First-principles data

Formula & Case & Method & Remark & Charge state q of lowest formation energy for E$_F$ from VBM to CBM of bixbyite In$_2$O$_3$ [e] \\
\hline
complex of one oxygen vacancy and one added fluorine atom near the boundary between an amorphous Al$_2$O$_3$ film and bixbyite-phase In$_2$O$_3$(001) & distance from interface 2 into the amorphous Al$_2$O$_3$: 0.0 Å & HISS & one site in one model; shallow levels aren't counted & 1 \\